Calculated properties

Ru(10-10) surface carrying 8.7 adsorbed nitrogen atoms per nm², with no termination before adsorption, 0.92 nm² cell by r2SCAN+rVV10 (remark: from a provisional projection; r2SCAN+rVV10's magnetism here may be an artefact) => mean ICOHP of the intact back bonds to Ru before the modification (surface Ru bonded to 1 N of the added atoms) -1.56 eV, mean ICOHP of the intact back bonds to Ru after the modification (surface Ru bonded to 1 N of the added atoms) -1.41 eV